First-principles data

When Cs3 H4 Po4 Rb1 (Imm2) is calculated with WC (remark: doubtful: it includes the strain energy of another functional's geometry), the ΔH_mix relative to RbHPo (Amm2) and CsHPo (Amm2) is 1.929 meV/atom.
When Cs1 H2 Po2 Rb1 (Amm2) is calculated with r2SCAN+SOC (remark: doubtful: it includes the strain energy of another functional's geometry), the ΔH_mix relative to RbHPo (Amm2) and CsHPo (Amm2) is 4.511 meV/atom.